{"compound": "bare Co(0001)", "system": "MoCl5 adsorbed on a full inhibitor layer of bis(dimethylamino)dimethylsilane (bound by SiMe2(NMe2)2 → SiC6H17N2* + ½ H2; 0.7 per nm²), 1.47 nm² cell", "method": "optB88-vdW//r2SCAN+rVV10", "remark": "not checked against measurements; its electronic state is in doubt; the inhibitors move aside, over an unknown barrier", "adsorption energy of the intact molecule, negative when bound [eV]": -4.13}
{"compound": "bare copper(111)", "system": "(cyclopentadienyl)tris(dimethylamido)hafnium adsorbed on a full inhibitor layer of 2,2,6,6-tetramethyl-3,5-heptanedione (enol) (bound by Hthd → C11H19O2* + ½ H2; 1.3 per nm²), less one molecule per cell,, supercell area of 1.48 nm²", "method": "rev-vdW-DF2//r2SCAN+rVV10", "remark": "not checked against measurements", "adsorption energy of the intact molecule, negative when bound [eV]": -1.20}
{"compound": "bare tungsten(110)", "system": "bis(tert-butylimido)bis(dimethylamido)molybdenum adsorbed on a full inhibitor layer of trimethoxy(propyl)silane (bound by Si(nPr)(OMe)3 → SiC5H13O2* + CH2O* + ½ H2; 2.0 per nm²), supercell area of 1.48 nm²", "method": "rev-vdW-DF2//r2SCAN+rVV10", "remark": "not checked against measurements", "adsorption energy of the intact molecule, negative when bound [eV]": -0.76}
{"compound": "amorphous HfO2 with 6.7×10¹⁴ OH/cm²", "system": "tetrakis(dimethylamido)hafnium adsorbed on a full inhibitor layer of butylphosphonic acid (bound by BuPO3H2 + OH* → PC4H10O3* + H2O; 3.3 per nm²), supercell area of 1.19 nm²", "method": "rev-vdW-DF2//r2SCAN+rVV10", "remark": "not checked against measurements; one patch of a glass that a learned potential made", "adsorption energy of the intact molecule, negative when bound [eV]": -0.69}
{"compound": "amorphous Si3N4 with 4.3 NH2 and 4.3 NH per nm²", "system": "tricarbonyl(cycloheptatriene)molybdenum adsorbed on a full inhibitor layer of acetylacetone (enol) (bound by Hacac + NH2* → C5H7O2* + NH3; 3.4 per nm²), 1.16 nm² cell", "method": "optB88-vdW//r2SCAN+rVV10", "remark": "not checked against measurements; one patch of a glass that a learned potential made; the slab has a lower form", "adsorption energy of the intact molecule, negative when bound [eV]": -0.81}
{"compound": "amorphous Ta2O5 with 4.7×10¹⁴ OH/cm²", "system": "MoCl5 adsorbed on a full inhibitor layer of acetic acid (bound by AcOH + OH* → C2H3O2* + H2O; 3.9 per nm²), supercell area of 1.27 nm²", "method": "r2SCAN+rVV10", "remark": "not checked against measurements; one patch of a glass that a learned potential made; the slab has a lower form", "adsorption energy of the intact molecule, negative when bound [eV]": -1.47}
{"compound": "bare Pt(111)", "system": "tetrakis(dimethylamido)hafnium adsorbed on a full inhibitor layer of aniline (bound by aniline → aniline*; 1.8 per nm²), 1.67 nm² cell", "method": "r2SCAN+rVV10", "remark": "not checked against measurements", "adsorption energy of the intact molecule, negative when bound [eV]": -1.26}
{"compound": "amorphous Al2O3 with 7.2×10¹⁴ OH/cm²", "system": "octylphosphonic acid adsorbed, supercell area of 2.22 nm²", "method": "ωB97M-V//r2SCAN+rVV10", "remark": "not checked against measurements; includes a surface proton's move; one patch of a glass that a learned potential made; the slab has a lower form", "adsorption energy of the intact molecule, negative when bound [eV]": -2.87}
{"compound": "bare ruthenium(0001)", "system": "HfCl4 adsorbed on a full inhibitor layer of 3-hexyne (bound by hexyne → C6H9* + ½ H2; 3.2 per nm²), less one molecule per cell,, supercell area of 1.57 nm²", "method": "optB88-vdW//r2SCAN+rVV10", "remark": "not checked against measurements; it binds more strongly between the inhibitors", "adsorption energy of the intact molecule, negative when bound [eV]": -0.52}
{"compound": "bare TiN(100)", "system": "tricarbonyl(trimethylenemethane)ruthenium adsorbed on a full inhibitor layer of ethanethiol (bound by EtSH → C2H5S* + ½ H2; 5.0 per nm²), less one molecule per cell,, 1.78 nm² cell", "method": "rev-vdW-DF2//r2SCAN+rVV10", "remark": "not checked against measurements", "adsorption energy of the intact molecule, negative when bound [eV]": -0.84}
{"compound": "clean (001) surface of C54-type TiSi2", "system": "MoO2Cl2 adsorbed on a full inhibitor layer of pyridine (bound by pyridine → C5H4N* + H*; 3.8 per nm²), supercell area of 1.57 nm²", "method": "optB88-vdW//r2SCAN+rVV10", "remark": "not checked against measurements; it binds more strongly between the inhibitors; the adsorbed precursor is ionized, so this holds only at about one per cell; the slab has a lower form", "adsorption energy of the intact molecule, negative when bound [eV]": -1.35}
{"compound": "methylated a-SiO2 representing SiOCH, with surface densities of 2.8 nm⁻² for Si-CH3 and 1.4 nm⁻² for OH", "system": "tricarbonyl(1,3-cyclohexadiene)ruthenium adsorbed on a full inhibitor layer of bis(dimethylamino)dimethylsilane (bound by SiMe2(NMe2)2 + H* → SiC4H12N* + C2H7N; 0.7 per nm²), supercell area of 1.45 nm²", "method": "r2SCAN+rVV10", "remark": "not checked against measurements; one patch of a glass that a learned potential made; the slab may have a lower form", "adsorption energy of the intact molecule, negative when bound [eV]": -0.63}
{"compound": "bare Mo(110)", "system": "HfCl4 adsorbed on a full inhibitor layer of pyridine (bound by pyridine → C5H4N* + ½ H2; 4.6 per nm²), less one molecule per cell,, 1.54 nm² cell", "method": "optB88-vdW//r2SCAN+rVV10", "remark": "not checked against measurements; the inhibitors move aside, over an unknown barrier", "adsorption energy of the intact molecule, negative when bound [eV]": -1.33}
{"compound": "amorphous WO3 with 4.1 OH/nm² (model of the native oxide on W)", "system": "butanethiol adsorbed, supercell area of 1.46 nm²", "method": "optB88-vdW//r2SCAN+rVV10", "remark": "not checked against measurements; one patch of a glass that a learned potential made", "adsorption energy of the intact molecule, negative when bound [eV]": -1.02}
{"compound": "pristine NiSi(010) in the Pnma setting, where b is the smallest lattice parameter", "system": "MoCl5 adsorbed on a full inhibitor layer of aniline (bound by aniline → C6H6N* + H*; 2.7 per nm²), supercell area of 1.13 nm²", "method": "r2SCAN+rVV10", "remark": "not checked against measurements; the slab has a lower form", "adsorption energy of the intact molecule, negative when bound [eV]": -2.66}